Calculated properties

At the DFT-PBEsol level, the (010) Bi3AsSe2 surface [C2/c, #15] (13.8 Å thick film) shows a surface energy of 0.38 J/m2. According to HISS+SOC, a sheet of W3Mo2S7Se3 [Cm] (1 layer) (remark: doubtful) has an electron affinity of 3.77 eV. At the DFT-HSE06 level, Nb3WMo8 [Immm, #71] (remark: doubtful: it includes the strain energy of another functional's geometry) shows a formation energy of -0.10 eV/atom. According to SCAN+rVV10, Sr2Au6Ga3 [R-3c] has a density of states within about 0.4 eV of the Fermi level of 0.315 states/eV per atom. According to DFT-HSE06, the (010) gallium orthoniobate surface [Pnc2, #30] (9.3 Å thick film) has a theoretical smallest direct gap of 4.867 eV. At the HSE06+D3(BJ) level, indium replacing selenium (InSe) (site 2 of 2) in 2H epsilon-gallium monoselenide (1/16 substitution) shows a theoretical gap between filled and empty levels of 0.000 eV. At the DFT-r2SCAN level, the (001) lanthanum orthovanadate surface [I41/a, #88] (14.8 Å thick film) shows an electron affinity of 3.71 eV. According to HSE06@PBE, the (010) ordered Ga0.8Al0.2As surface [Cm, #8] (6.0 Å thick film) has a theoretical band gap of 0.94 eV. Experiment gives Ga0.8Al0.2As (alloy, F-43m) a band gap of 1.76 eV (film, low temperature, -400 mV bias, photocurrent onset).